Relaxed structures from a DFT study of interstitial Si in Ge4SeS3 (P-1)

They can include metastable forms and reference structures, such as a clean host or a free molecule. Learned potentials proposed many of the starting structures, and made any amorphous part.

A periodic cell (Ge72S54Se18Si, charge +4), relaxed in r2SCAN+rVV10:
145
Lattice="6.8548 8.5378 -10.6638 6.9353 8.5062 10.6651 10.3842 -8.4173 -10.6642" pbc="T T T"
Si 16.173 2.189 -18.656
Se 17.652 0.982 -17.368
Ge 14.206 1.156 -16.352
Ge 12.983 4.821 -14.664
Ge 14.291 -0.957 -14.467
Ge 16.567 1.806 -14.519
Ge 18.904 4.774 -14.485
Se 13.149 2.271 -14.311
S 15.407 5.165 -14.341
S 21.245 5.151 -14.297
S 16.646 -0.582 -14.236
S 11.487 -3.413 -12.252
S 12.614 5.053 -12.3
S 13.767 -0.614 -12.157
S 10.335 2.231 -12.248
S 16.132 2.243 -12.174
S 18.38 5.11 -12.163
Ge 10.214 4.655 -11.994
Ge 11.35 -0.979 -11.931
Ge 12.544 7.471 -11.925
Ge 18.291 7.542 -11.856
Ge 16.031 4.642 -11.837
Ge 13.795 1.769 -11.707
Ge 10.391 -7.246 -10.584
Ge 9.295 -1.702 -9.376
Ge 15.074 -1.655 -9.411
Ge 17.431 1.171 -9.361
Ge 13.88 4.038 -9.382
Ge 8.102 4.053 -9.415
Ge 19.691 4.053 -9.409
S 10.392 -5.023 -9.276
Ge 12.93 -4.52 -9.299
Ge 11.641 1.161 -9.328
Ge 16.225 6.826 -9.341
Ge 22.049 6.769 -9.301
Ge 10.405 6.853 -9.348
S 22.018 9.372 -9.267
S 15.027 0.775 -9.099
S 11.515 3.588 -9.072
S 17.304 3.601 -9.096
S 13.826 6.445 -9.07
S 8.001 6.493 -9.084
S 16.147 9.236 -9.057
S 10.25 9.28 -9.098
S 12.688 -2.116 -9.049
S 9.271 0.73 -9.049
S 19.653 6.483 -9.048
S 6.388 0.705 -6.998
S 12.177 0.736 -6.988
S 5.17 6.384 -6.956
S 10.94 6.42 -7.003
S 16.749 6.392 -6.999
S 7.879 -5.179 -6.919
Se 15.56 -2.014 -6.926
Se 8.584 3.649 -6.932
Se 14.38 3.624 -6.925
Se 20.144 3.655 -6.922
Se 13.147 9.292 -6.917
Se 9.786 -1.978 -6.836
Se 18.898 9.289 -6.825
Ge 6.498 -1.699 -6.749
Ge 12.31 -1.662 -6.681
Ge 8.752 1.097 -6.681
Ge 14.538 1.098 -6.73
Ge 5.326 3.95 -6.691
Ge 11.086 4.025 -6.713
Ge 16.89 3.999 -6.742
Ge 7.512 6.768 -6.734
Ge 13.309 6.768 -6.704
Ge 19.109 6.759 -6.679
Ge 9.89 9.692 -6.741
Ge 15.687 9.658 -6.688
Ge 9.823 -4.205 -5.608
Ge 16.701 1.851 -4.167
Ge 14.223 -0.987 -3.967
Ge 8.481 -0.887 -3.973
Ge 5.124 1.84 -4.022
Ge 10.816 1.907 -3.954
Ge 18.824 4.706 -3.98
Ge 15.404 7.572 -3.953
Ge 17.551 10.298 -3.954
Ge 14.288 13.166 -4.027
Ge 7.316 4.621 -3.935
Ge 13.073 4.64 -3.941
Ge 9.654 7.543 -3.905
Ge 11.891 10.286 -3.929
Se 5.253 -0.693 -3.777
S 19.028 2.268 -3.774
Se 15.564 5.026 -3.756
Se 10.987 -0.621 -3.692
S 7.47 2.217 -3.653
S 13.211 2.254 -3.681
Se 4.016 4.972 -3.709
Se 9.815 5.016 -3.678
Se 14.396 10.659 -3.711
S 16.663 13.53 -3.713
S 12.028 7.89 -3.605
S 17.784 7.918 -3.633
Se 8.654 10.671 -3.643
S 2.342 -0.69 -1.694
S 16.082 2.273 -1.725
S 8.073 -0.646 -1.599
S 13.83 -0.572 -1.576
S 4.601 2.145 -1.623
S 10.345 2.199 -1.568
S 6.884 4.999 -1.557
S 14.942 7.879 -1.566
S 11.502 10.729 -1.554
S 13.801 13.511 -1.625
Ge 2.261 1.72 -1.48
S 12.621 5.083 -1.484
S 9.172 7.852 -1.531
Ge 13.649 1.806 -1.356
Ge 13.776 15.882 -1.417
Ge 7.957 1.771 -1.276
Ge 16.069 4.735 -1.305
Ge 11.405 13.133 -1.266
Ge 4.524 4.561 -1.21
Ge 10.193 4.593 -1.178
Ge 6.798 7.419 -1.196
Ge 12.552 7.572 -1.24
Ge 14.904 10.3 -1.205
Ge 9.134 10.263 -1.139
Ge 13.699 4.215 0.68
Ge 10.446 6.828 1.223
Ge 5.802 1.146 1.258
Ge 11.681 1.172 1.292
Ge 8.186 3.942 1.306
Ge 12.796 9.651 1.296
S 11.502 3.583 1.53
S 13.832 6.494 1.533
S 5.776 3.554 1.605
S 8.076 6.364 1.574
S 10.412 9.24 1.576
S 12.669 12.091 1.6
S 2.916 3.531 3.717
S 8.73 3.524 3.675
Se 10.93 6.437 3.712
S 7.558 9.176 3.662
Ge 11.102 3.913 3.918
Ge 7.69 6.766 3.943
Ge 5.32 3.883 3.985
Ge 9.932 9.543 3.952
Ge 9.692 7.389 6.59
Se 6.384 7.766 6.83

A periodic cell (Ge72S54Se18Si), relaxed in r2SCAN+rVV10:
145
Lattice="6.8548 8.5378 -10.6638 6.9353 8.5062 10.6651 10.3842 -8.4173 -10.6642" pbc="T T T"
Ge 14.825 0.816 -17.405
Ge 12.879 4.731 -14.65
Ge 14.215 -0.876 -14.625
Ge 19.057 4.801 -14.637
Ge 16.594 1.869 -14.522
Se 14.359 -3.415 -14.384
Se 13.234 2.219 -14.434
S 16.611 -0.53 -14.303
S 15.282 5.162 -14.344
S 10.324 2.22 -12.259
S 12.603 5.064 -12.271
S 18.337 5.081 -12.291
S 11.418 -3.423 -12.218
S 13.721 -0.562 -12.236
S 16.098 2.27 -12.21
Ge 11.331 -0.992 -11.959
Ge 10.206 4.643 -11.965
Ge 13.669 1.85 -11.931
Ge 16.01 4.666 -11.91
Ge 12.521 7.483 -11.92
Ge 18.304 7.491 -11.891
Ge 10.458 -7.381 -9.468
Ge 8.153 3.953 -9.452
Ge 9.226 -1.707 -9.398
Ge 15.031 -1.663 -9.4
Ge 13.921 3.995 -9.4
Ge 19.699 4.003 -9.398
Ge 22.06 6.686 -9.396
Ge 10.478 6.792 -9.364
Ge 11.635 1.129 -9.346
Ge 17.408 1.152 -9.336
Ge 16.244 6.82 -9.34
Ge 12.589 -4.488 -9.216
S 15.012 0.757 -9.055
S 11.546 3.56 -9.084
S 17.314 3.591 -9.073
S 8.102 6.375 -9.079
S 13.854 6.411 -9.071
S 19.655 6.413 -9.085
S 21.952 9.081 -9.11
S 10.328 9.217 -9.063
S 16.11 9.23 -9.074
S 12.624 -2.086 -9.035
S 9.252 0.707 -9.041
S 10.033 -5.037 -8.898
Si 8.79 -5.418 -7.074
S 6.909 -4.425 -7.12
S 6.32 0.787 -7.028
S 12.16 0.765 -6.986
Se 8.621 3.594 -6.951
S 5.27 6.233 -7.018
S 10.987 6.377 -7.005
S 16.784 6.43 -6.999
Se 7.433 9.167 -6.952
Se 19.111 9.362 -6.977
S 13.213 -4.915 -6.926
Se 15.525 -2.047 -6.912
Se 14.412 3.618 -6.923
Se 13.193 9.25 -6.938
Se 9.764 -2.004 -6.812
Ge 6.526 -1.738 -6.79
Ge 5.41 3.838 -6.758
Ge 12.267 -1.623 -6.663
Ge 8.673 1.071 -6.675
Ge 14.538 1.089 -6.685
Ge 11.125 3.972 -6.717
Ge 16.929 4.023 -6.709
Ge 7.614 6.63 -6.705
Ge 13.355 6.735 -6.704
Ge 19.164 6.844 -6.725
Ge 9.919 9.619 -6.693
Ge 15.68 9.683 -6.715
Ge 9.945 -4.129 -5.408
Ge 8.425 -0.887 -3.976
Ge 5.025 1.865 -3.984
Ge 10.804 1.885 -3.987
Ge 7.237 4.633 -3.963
Ge 13.019 4.626 -3.967
Ge 9.626 7.543 -3.972
Ge 15.396 7.569 -3.972
Ge 17.651 10.31 -3.979
Ge 14.336 -1.155 -3.921
Ge 16.58 1.905 -3.939
Ge 18.787 4.694 -3.931
Ge 11.885 10.311 -3.925
Ge 14.235 13.24 -3.905
Se 9.741 5.015 -3.756
Se 5.205 -0.661 -3.743
Se 10.944 -0.639 -3.714
S 7.391 2.233 -3.669
S 13.174 2.229 -3.673
S 18.945 2.291 -3.662
Se 15.521 5.033 -3.747
S 12.002 7.886 -3.688
S 17.779 7.912 -3.66
Se 8.702 10.67 -3.69
Se 14.395 10.702 -3.733
S 11.215 13.448 -3.585
S 16.648 13.577 -3.645
S 2.322 -0.639 -1.578
S 8.043 -0.618 -1.599
S 13.822 -0.64 -1.58
S 4.543 2.187 -1.608
S 10.293 2.21 -1.624
S 16.071 2.236 -1.572
S 6.816 5.038 -1.587
S 12.583 5.057 -1.599
S 9.137 7.847 -1.596
S 14.909 7.875 -1.61
S 11.552 10.64 -1.54
S 13.92 13.506 -1.503
Ge 2.161 1.781 -1.311
Ge 7.92 1.807 -1.304
Ge 13.685 1.788 -1.316
Ge 10.202 4.626 -1.264
Ge 15.969 4.657 -1.261
Ge 6.75 7.457 -1.283
Ge 12.498 7.497 -1.328
Ge 4.443 4.598 -1.247
Ge 9.174 10.263 -1.192
Ge 14.88 10.29 -1.249
Ge 11.517 13.083 -1.245
Ge 13.771 15.92 -1.191
Ge 5.821 1.137 1.243
Ge 11.606 1.187 1.232
Ge 13.631 4.141 1.163
Ge 8.069 3.945 1.292
Ge 10.428 6.792 1.252
Ge 12.813 9.608 1.289
S 11.271 3.612 1.479
S 13.745 6.595 1.455
S 12.706 12.044 1.532
S 5.652 3.543 1.587
S 8.033 6.372 1.577
S 10.395 9.206 1.572
S 8.539 3.535 3.64
Se 10.912 6.407 3.732
S 7.54 9.165 3.677
Se 9.811 12.035 3.741
Ge 10.94 3.863 3.884
Ge 7.668 6.755 3.95
Ge 9.928 9.513 3.947
Ge 5.245 3.845 3.967
Ge 9.637 7.432 6.71
Se 6.407 7.811 6.984

A periodic cell (Ge72S54Se18Si, charge +1, atomic moments summing to 0.6 μB), relaxed in r2SCAN+rVV10:
145
Lattice="6.8548 8.5378 -10.6638 6.9353 8.5062 10.6651 10.3842 -8.4173 -10.6642" pbc="T T T"
Ge 17.328 1.156 -19.999
Se 17.805 0.864 -17.517
Ge 14.552 1.25 -17.394
Ge 16.771 3.963 -15.515
Ge 14.465 -0.985 -14.64
Ge 19.013 4.708 -14.559
Ge 12.868 4.758 -14.621
Ge 16.556 1.667 -14.512
Se 13.243 2.254 -14.428
S 15.26 5.245 -14.277
S 13.832 -0.571 -12.294
S 10.336 2.253 -12.267
S 18.34 5.077 -12.271
S 11.466 -3.406 -12.234
S 16.104 2.295 -12.234
S 12.582 5.064 -12.242
Ge 11.432 -0.975 -12.004
Ge 10.193 4.668 -11.959
Ge 13.721 1.833 -11.939
Ge 15.99 4.679 -11.854
Ge 12.518 7.478 -11.899
Ge 18.283 7.507 -11.949
Ge 9.154 -1.487 -9.696
Ge 15.109 -1.642 -9.418
Ge 11.637 1.171 -9.383
Ge 8.116 4.031 -9.415
Ge 13.914 4.005 -9.392
Ge 19.694 4.025 -9.399
Ge 12.874 -4.495 -9.27
Ge 17.428 1.164 -9.344
Ge 10.453 6.816 -9.334
Ge 16.248 6.819 -9.331
Ge 22.013 6.837 -9.342
S 12.723 -2.097 -9.089
S 15.034 0.767 -9.072
S 9.217 0.868 -9.123
S 11.543 3.575 -9.068
S 17.308 3.593 -9.074
S 13.857 6.418 -9.058
S 19.629 6.445 -9.074
S 16.12 9.235 -9.065
S 21.906 9.27 -9.069
S 10.391 -4.888 -9.004
S 8.063 6.454 -9.023
S 10.34 9.229 -9.036
S 7.405 -4.833 -7.251
Si 9.461 -4.224 -7.172
Se 9.685 -1.94 -7.149
S 6.353 0.746 -7.013
S 12.148 0.697 -7.015
S 5.201 6.368 -6.968
S 10.993 6.382 -6.982
S 16.777 6.407 -6.984
Se 15.536 -2.03 -6.909
Se 8.603 3.634 -6.92
Se 14.393 3.599 -6.919
Se 20.157 3.658 -6.904
Se 13.21 9.26 -6.91
Se 19.002 9.33 -6.949
Ge 6.477 -1.659 -6.77
Ge 12.279 -1.694 -6.74
Ge 8.719 1.122 -6.733
Ge 14.531 1.064 -6.702
Ge 5.347 3.957 -6.678
Ge 11.116 3.984 -6.695
Ge 16.907 3.996 -6.7
Ge 13.364 6.735 -6.69
Ge 19.155 6.782 -6.705
Ge 9.944 9.626 -6.665
Ge 15.708 9.667 -6.692
Ge 7.572 6.737 -6.644
Ge 8.389 -0.811 -3.959
Ge 5.089 1.834 -3.955
Ge 10.812 1.894 -3.97
Ge 13.038 4.644 -3.964
Ge 15.435 7.6 -3.967
Ge 17.664 10.339 -3.975
Ge 14.308 -1.12 -3.943
Ge 16.587 1.929 -3.935
Ge 7.223 4.661 -3.883
Ge 18.823 4.68 -3.933
Ge 9.644 7.539 -3.923
Ge 11.883 10.324 -3.919
Ge 14.225 13.266 -3.9
Se 10.924 -0.65 -3.775
Se 15.542 5.066 -3.752
Se 5.2 -0.692 -3.732
S 13.191 2.245 -3.672
Se 4.004 4.924 -3.691
Se 9.745 5.005 -3.733
S 12.034 7.907 -3.668
S 17.812 7.937 -3.679
Se 8.718 10.567 -3.66
Se 14.392 10.735 -3.732
S 16.645 13.588 -3.651
S 7.444 2.15 -3.637
S 18.958 2.281 -3.647
S 6.469 7.426 -3.641
S 11.185 13.48 -3.609
S 2.306 -0.645 -1.571
S 8.049 -0.648 -1.581
S 13.805 -0.617 -1.6
S 4.556 2.133 -1.575
S 10.325 2.189 -1.596
S 16.086 2.268 -1.568
S 12.602 5.08 -1.59
S 14.917 7.936 -1.591
S 6.899 4.864 -1.473
S 9.215 7.789 -1.531
S 11.553 10.688 -1.529
S 13.874 13.56 -1.493
Ge 2.17 1.767 -1.298
Ge 7.93 1.785 -1.291
Ge 13.7 1.811 -1.328
Ge 10.219 4.605 -1.253
Ge 16.016 4.686 -1.282
Ge 6.816 7.309 -1.279
Ge 12.499 7.528 -1.315
Ge 14.888 10.359 -1.255
Ge 11.478 13.13 -1.256
Ge 4.506 4.522 -1.198
Ge 9.182 10.21 -1.156
Ge 13.739 15.966 -1.202
Ge 13.75 4.119 0.984
Ge 11.619 1.157 1.212
Ge 10.426 6.815 1.233
Ge 5.856 1.126 1.27
Ge 8.156 3.944 1.314
Ge 12.783 9.672 1.282
S 11.454 3.583 1.527
S 13.734 6.522 1.475
S 5.758 3.533 1.637
S 8.048 6.368 1.606
S 10.399 9.234 1.595
S 12.675 12.091 1.605
S 2.93 3.504 3.745
S 8.685 3.528 3.681
Se 10.907 6.438 3.729
S 7.54 9.18 3.687
Ge 11.047 3.908 3.929
Ge 5.316 3.862 4.019
Ge 7.669 6.778 3.983
Ge 9.912 9.543 3.977
Ge 9.63 7.438 6.718
Se 6.384 7.83 6.971

A periodic cell (Ge72S54Se18Si, charge +3, atomic moments summing to 0.6 μB), relaxed in r2SCAN+rVV10:
145
Lattice="6.8548 8.5378 -10.6638 6.9353 8.5062 10.6651 10.3842 -8.4173 -10.6642" pbc="T T T"
Ge 17.357 1.107 -19.979
Se 17.835 0.852 -17.498
Ge 14.582 1.164 -17.4
Ge 16.853 3.906 -15.537
Ge 14.232 -0.896 -14.595
Ge 12.935 4.704 -14.628
Se 14.41 -3.412 -14.362
Se 13.292 2.209 -14.395
Ge 19.031 4.582 -14.37
S 16.653 -0.585 -14.274
Ge 16.757 1.732 -14.282
S 15.368 5.14 -14.241
S 12.616 5.059 -12.267
S 11.484 -3.428 -12.215
S 13.765 -0.589 -12.227
S 10.376 2.222 -12.246
S 18.405 5.06 -12.168
S 16.128 2.233 -12.117
Ge 11.377 -1.011 -11.957
Ge 10.23 4.638 -11.951
Ge 13.662 1.807 -11.891
Ge 12.533 7.479 -11.921
Ge 18.313 7.546 -11.905
Ge 16.055 4.642 -11.749
Ge 9.172 -1.528 -9.671
Ge 15.134 -1.657 -9.379
Ge 11.659 1.138 -9.351
Ge 8.132 4.02 -9.4
Ge 13.923 3.997 -9.361
Ge 19.72 4.01 -9.351
Ge 12.915 -4.516 -9.257
Ge 17.444 1.14 -9.293
Ge 10.463 6.792 -9.319
Ge 16.241 6.808 -9.313
Ge 22.03 6.802 -9.316
S 12.749 -2.116 -9.074
S 9.245 0.828 -9.092
S 11.559 3.549 -9.05
S 17.331 3.575 -9.06
S 16.132 9.22 -9.061
S 21.927 9.234 -9.065
S 10.427 -4.931 -9.004
S 15.055 0.755 -9.042
S 8.068 6.436 -9.007
S 13.856 6.41 -9.037
S 19.641 6.423 -9.047
S 10.355 9.21 -9.036
S 7.451 -4.899 -7.194
Si 9.486 -4.275 -7.201
Se 9.732 -2.009 -7.075
S 6.374 0.727 -6.993
S 12.18 0.672 -6.992
S 10.998 6.369 -6.962
S 16.774 6.405 -6.976
Se 15.555 -2.044 -6.886
Se 8.621 3.607 -6.909
Se 14.404 3.597 -6.898
S 5.211 6.358 -6.949
Se 13.228 9.257 -6.893
Se 19.02 9.299 -6.933
Ge 6.487 -1.681 -6.751
Ge 12.349 -1.721 -6.733
Ge 8.737 1.094 -6.707
Ge 14.558 1.064 -6.673
Ge 5.363 3.947 -6.669
Ge 11.137 3.971 -6.679
Ge 16.913 3.999 -6.686
Ge 13.37 6.73 -6.668
Ge 19.151 6.759 -6.682
Ge 9.978 9.599 -6.676
Ge 15.729 9.65 -6.689
Ge 7.582 6.722 -6.629
Ge 8.473 -0.902 -3.968
Ge 10.856 1.86 -3.97
Ge 17.694 10.304 -3.955
Ge 14.255 -1.007 -3.924
Ge 5.062 1.856 -3.948
Ge 16.614 1.912 -3.936
Ge 7.325 4.584 -3.939
Ge 13.066 4.629 -3.935
Ge 18.836 4.671 -3.922
Ge 9.712 7.477 -3.913
Ge 15.442 7.566 -3.941
Ge 11.962 10.263 -3.899
Ge 14.282 13.197 -3.932
Se 5.206 -0.675 -3.74
Se 10.99 -0.698 -3.745
S 13.221 2.23 -3.654
Se 9.831 4.953 -3.704
Se 15.574 5.037 -3.736
Se 14.459 10.672 -3.705
S 7.443 2.183 -3.648
S 18.985 2.268 -3.634
S 12.078 7.858 -3.625
S 17.816 7.905 -3.647
S 10.955 13.525 -3.604
S 16.649 13.572 -3.648
Se 8.82 10.516 -3.509
S 2.304 -0.656 -1.568
S 8.066 -0.65 -1.606
S 13.825 -0.595 -1.566
S 10.361 2.144 -1.591
S 4.576 2.172 -1.578
S 16.117 2.24 -1.562
S 6.89 4.975 -1.554
S 12.648 5.04 -1.537
S 9.236 7.733 -1.507
S 14.954 7.888 -1.543
S 11.628 10.664 -1.493
S 13.828 13.538 -1.545
Ge 2.188 1.769 -1.285
Ge 7.974 1.774 -1.279
Ge 13.735 1.828 -1.301
Ge 16.044 4.65 -1.273
Ge 12.547 7.482 -1.252
Ge 4.508 4.574 -1.221
Ge 10.265 4.56 -1.206
Ge 6.851 7.359 -1.172
Ge 14.931 10.32 -1.206
Ge 11.476 13.085 -1.188
Ge 13.731 15.954 -1.213
Ge 9.313 10.121 -0.951
Ge 13.766 4.094 0.987
Ge 11.637 1.135 1.238
Ge 5.87 1.12 1.288
Ge 8.16 3.928 1.32
Ge 10.458 6.771 1.251
Ge 12.826 9.643 1.306
S 11.474 3.558 1.547
S 13.757 6.492 1.505
S 5.769 3.532 1.645
S 8.07 6.351 1.608
S 10.436 9.197 1.602
S 12.697 12.07 1.617
S 8.701 3.514 3.681
Se 10.916 6.415 3.744
S 7.57 9.167 3.718
S 2.943 3.479 3.76
Se 9.788 12.049 3.789
Ge 11.059 3.889 3.948
Ge 5.329 3.846 4.028
Ge 7.69 6.758 3.987
Ge 9.938 9.524 3.998
Ge 9.631 7.441 6.733
Se 6.364 7.797 6.969

A periodic cell (Ge72S54Se18Si, charge -2), relaxed in r2SCAN+rVV10:
145
Lattice="6.8548 8.5378 -10.6638 6.9353 8.5062 10.6651 10.3842 -8.4173 -10.6642" pbc="T T T"
Ge 14.513 1.335 -17.384
Ge 14.256 -0.895 -14.628
Ge 16.486 1.87 -14.582
Ge 13.133 4.755 -14.628
Se 14.375 -3.425 -14.39
Se 13.23 2.228 -14.403
S 16.623 -0.541 -14.312
Se 18.988 2.248 -14.294
Ge 18.807 4.792 -14.348
S 15.504 5.09 -14.271
S 21.208 5.142 -14.202
S 11.425 -3.352 -12.346
S 13.738 -0.58 -12.266
S 10.299 2.247 -12.294
S 12.587 5.073 -12.276
S 16.07 2.263 -12.201
Ge 11.332 -0.957 -12.006
Ge 10.182 4.676 -12.009
Ge 13.691 1.827 -11.895
Ge 15.952 4.681 -11.858
S 18.343 5.111 -11.903
Ge 12.54 7.481 -11.928
Ge 18.307 7.537 -11.819
Ge 12.82 -4.507 -9.671
Ge 13.888 4.026 -9.457
Ge 19.65 4.062 -9.457
Ge 10.501 -7.303 -9.401
Ge 9.325 -1.682 -9.406
Ge 15.063 -1.646 -9.417
Ge 11.622 1.195 -9.38
Ge 8.139 3.965 -9.421
Ge 10.534 6.683 -9.407
Ge 16.25 6.827 -9.359
Ge 17.366 1.161 -9.339
Ge 22.029 6.898 -9.34
S 11.503 3.632 -9.177
S 10.48 -4.905 -9.085
S 12.712 -2.125 -9.112
S 9.22 0.742 -9.124
S 14.968 0.767 -9.061
S 8.109 6.369 -9.088
S 13.866 6.439 -9.092
S 10.445 9.075 -9.137
S 16.12 9.243 -9.086
S 21.905 9.324 -9.069
S 17.278 3.579 -9.042
S 19.645 6.48 -9.043
S 7.348 -4.868 -7.067
S 12 0.979 -7.06
S 11.019 6.319 -7.052
S 6.396 0.69 -7.008
Se 14.377 3.653 -6.955
S 5.229 6.358 -6.995
S 16.773 6.402 -7.004
Se 18.966 9.309 -6.954
Se 9.777 -2.041 -6.917
Se 8.651 3.566 -6.948
Se 20.162 3.647 -6.934
Se 7.485 9.238 -6.936
Se 13.219 9.276 -6.947
Ge 6.556 -1.725 -6.752
Ge 11.181 3.893 -6.782
Ge 10.03 9.456 -6.781
Ge 9.991 -4.605 -6.706
Ge 12.343 -1.702 -6.738
Ge 8.787 1.039 -6.747
Ge 14.349 1.122 -6.709
Ge 5.346 3.953 -6.704
Ge 16.883 3.998 -6.69
Ge 7.606 6.728 -6.721
Ge 13.347 6.734 -6.716
Ge 19.142 6.786 -6.69
Ge 15.738 9.669 -6.71
S 12.417 -4.114 -6.201
Ge 8.508 -1.064 -3.976
Ge 5.031 1.876 -3.955
Ge 10.825 1.854 -3.968
Ge 16.581 1.929 -3.957
Ge 7.282 4.636 -3.967
Ge 13.028 4.652 -4.002
Ge 18.812 4.699 -4.027
Ge 9.621 7.562 -4.001
Ge 15.399 7.592 -4.004
Ge 11.847 10.331 -3.989
Ge 17.65 10.371 -3.995
Ge 14.222 13.238 -3.993
Ge 14.218 -1.006 -3.911
Se 9.794 5.011 -3.784
Se 15.53 5.057 -3.775
Se 14.365 10.711 -3.766
Se 5.186 -0.651 -3.743
Se 11.004 -0.681 -3.696
Se 16.733 -0.6 -3.718
S 7.403 2.231 -3.664
S 13.189 2.251 -3.669
S 18.946 2.315 -3.658
S 11.996 7.923 -3.704
S 17.774 7.968 -3.706
S 16.617 13.58 -3.707
S 2.301 -0.68 -1.603
S 8.062 -0.62 -1.61
S 4.535 2.196 -1.584
S 10.325 2.209 -1.608
S 16.095 2.267 -1.592
S 6.913 5.029 -1.605
S 12.644 5.081 -1.637
S 9.165 7.84 -1.582
S 14.912 7.899 -1.636
S 11.477 10.71 -1.59
S 13.765 13.535 -1.583
S 13.831 -0.564 -1.536
Ge 2.158 1.789 -1.272
Ge 7.947 1.799 -1.315
Ge 13.714 1.857 -1.289
Ge 10.261 4.64 -1.291
Ge 16.011 4.696 -1.282
Ge 6.783 7.431 -1.289
Ge 12.52 7.498 -1.345
Ge 14.862 10.316 -1.28
Ge 4.489 4.598 -1.216
Ge 9.111 10.237 -1.179
Ge 11.392 13.13 -1.227
Ge 13.729 15.946 -1.23
Ge 5.975 1.044 1.213
Ge 11.638 1.162 1.21
Ge 10.491 6.801 1.249
Ge 8.357 3.906 1.263
Ge 13.948 3.982 1.278
Ge 12.811 9.617 1.316
S 6.007 3.478 1.497
S 11.552 3.575 1.494
S 13.87 6.423 1.538
S 8.133 6.337 1.58
S 10.418 9.211 1.602
S 12.697 12.042 1.597
Si 3.312 3.226 3.169
S 8.805 3.51 3.629
Se 5.196 6.343 3.711
Se 10.984 6.386 3.719
S 7.542 9.162 3.669
Ge 5.557 3.817 3.855
Ge 11.197 3.846 3.891
Ge 7.673 6.755 3.944
Ge 9.913 9.538 3.965
Ge 9.613 7.446 6.699

A periodic cell (Ge72S54Se18Si, charge -1, atomic moments summing to 0.6 μB), relaxed in r2SCAN+rVV10:
145
Lattice="6.8548 8.5378 -10.6638 6.9353 8.5062 10.6651 10.3842 -8.4173 -10.6642" pbc="T T T"
Ge 14.49 1.334 -17.38
Ge 14.238 -0.88 -14.615
Ge 16.48 1.882 -14.577
Ge 13.111 4.757 -14.636
Se 14.373 -3.415 -14.366
Se 13.221 2.23 -14.402
S 16.607 -0.526 -14.304
Se 18.984 2.251 -14.279
Ge 18.809 4.789 -14.332
S 15.483 5.096 -14.282
S 21.2 5.146 -14.191
S 11.417 -3.36 -12.301
S 13.715 -0.571 -12.257
S 10.291 2.252 -12.289
S 12.577 5.068 -12.279
S 16.051 2.275 -12.202
Ge 11.312 -0.946 -12
Ge 10.175 4.673 -11.994
Ge 13.672 1.841 -11.892
Ge 15.929 4.691 -11.878
S 18.33 5.117 -11.939
Ge 12.529 7.475 -11.927
Ge 18.289 7.55 -11.828
Ge 12.741 -4.442 -9.616
Ge 13.874 4.032 -9.457
Ge 10.477 -7.313 -9.424
Ge 9.296 -1.672 -9.406
Ge 15.061 -1.633 -9.441
Ge 11.607 1.201 -9.381
Ge 8.127 3.965 -9.42
Ge 19.653 4.061 -9.433
Ge 10.527 6.666 -9.398
Ge 16.232 6.843 -9.36
Ge 17.372 1.175 -9.341
Ge 22.013 6.896 -9.336
S 11.491 3.632 -9.163
S 10.449 9.064 -9.166
S 10.436 -4.901 -9.086
S 12.69 -2.092 -9.112
S 9.209 0.744 -9.112
S 14.971 0.771 -9.066
S 8.101 6.366 -9.084
S 13.848 6.445 -9.085
S 16.11 9.258 -9.085
S 21.892 9.324 -9.07
S 17.278 3.59 -9.046
S 19.63 6.48 -9.043
S 7.332 -4.861 -7.055
S 12.004 0.965 -7.06
S 6.38 0.697 -7.003
Se 14.367 3.65 -6.959
S 11 6.327 -7.038
S 5.219 6.36 -6.993
S 16.758 6.413 -7.008
Se 7.472 9.229 -6.955
Se 18.952 9.311 -6.954
Se 9.769 -2.051 -6.915
Se 8.631 3.565 -6.941
Se 20.152 3.65 -6.914
Se 13.201 9.278 -6.938
Ge 11.157 3.902 -6.765
Ge 9.992 9.421 -6.834
Ge 9.934 -4.605 -6.696
Ge 6.537 -1.714 -6.742
Ge 12.318 -1.672 -6.724
Ge 8.768 1.04 -6.737
Ge 14.355 1.125 -6.715
Ge 5.341 3.954 -6.707
Ge 16.872 4.009 -6.693
Ge 7.596 6.71 -6.717
Ge 13.338 6.733 -6.71
Ge 19.128 6.791 -6.69
Ge 15.717 9.682 -6.708
S 12.406 -4.125 -6.217
Ge 8.494 -1.056 -3.973
Ge 5.042 1.865 -3.983
Ge 10.817 1.862 -3.965
Ge 16.567 1.927 -3.951
Ge 7.269 4.631 -3.972
Ge 13.024 4.65 -3.992
Ge 18.807 4.697 -3.987
Ge 9.61 7.561 -3.973
Ge 15.384 7.594 -3.992
Ge 11.842 10.334 -3.973
Ge 17.641 10.37 -3.993
Ge 14.212 13.248 -3.976
Ge 14.204 -1.004 -3.904
Se 9.771 5.018 -3.76
Se 15.527 5.059 -3.764
Se 14.361 10.718 -3.758
Se 5.183 -0.659 -3.747
Se 10.989 -0.672 -3.7
Se 16.719 -0.602 -3.718
S 7.409 2.23 -3.674
S 13.182 2.251 -3.667
S 11.982 7.927 -3.688
S 17.759 7.967 -3.7
S 16.597 13.603 -3.688
S 18.94 2.304 -3.634
S 2.277 -0.637 -1.595
S 8.049 -0.616 -1.607
S 4.554 2.171 -1.608
S 10.323 2.207 -1.606
S 16.079 2.268 -1.591
S 6.863 5.03 -1.594
S 12.633 5.075 -1.625
S 9.145 7.834 -1.569
S 14.9 7.9 -1.626
S 11.474 10.708 -1.575
S 13.758 13.545 -1.575
S 13.813 -0.559 -1.535
Ge 2.178 1.781 -1.288
Ge 7.942 1.8 -1.322
Ge 13.697 1.86 -1.289
Ge 10.255 4.633 -1.27
Ge 15.988 4.691 -1.269
Ge 6.757 7.445 -1.282
Ge 12.51 7.493 -1.333
Ge 14.852 10.316 -1.271
Ge 4.492 4.57 -1.223
Ge 9.106 10.235 -1.162
Ge 11.385 13.126 -1.212
Ge 13.694 15.957 -1.227
Ge 5.984 1.03 1.217
Ge 11.625 1.177 1.212
Ge 10.484 6.812 1.248
Ge 8.358 3.912 1.26
Ge 13.93 3.989 1.286
Ge 12.804 9.621 1.316
S 6.001 3.474 1.484
S 11.537 3.589 1.509
S 13.849 6.427 1.546
S 8.127 6.344 1.568
S 10.411 9.223 1.601
S 12.685 12.044 1.595
Si 3.32 3.206 3.21
S 8.778 3.526 3.627
Se 5.196 6.343 3.689
Se 10.97 6.396 3.723
S 7.534 9.167 3.666
Ge 5.566 3.838 3.819
Ge 11.173 3.864 3.905
Ge 7.677 6.763 3.931
Ge 9.906 9.538 3.963
Ge 9.607 7.464 6.692
